Computed values

| Compound | Space group | Theory | Result |
|---|---|---|---|
| orthorhombic Ge₄Se₉ | Pca2₁, No. 29 | r²SCAN+D4 | energy barrier for interlayer sliding 3.65 meV/Å² |
| orthorhombic Rh₂VTe₂ | Pnma, No. 62 | r²SCAN+rVV10 | energy barrier for interlayer sliding 2.54 meV/Å²; sliding barrier ΔE_slide (larger value if there are two inequivalent gaps) 2.54 meV/Å² |
| rhombohedral LiPt₂Bi₄ | R3̄m, No. 166 | r²SCAN+D4 | energy barrier for interlayer sliding 10.95 meV/Å²; sliding barrier ΔE_slide (larger value if there are two inequivalent gaps) 10.95 meV/Å² |
| monoclinic SnGe₂As₃ | C2/m, No. 12 | optB86b-vdW | energy barrier for interlayer sliding 4.95 meV/Å²; sliding barrier ΔE_slide (larger value if there are two inequivalent gaps) 4.95 meV/Å² |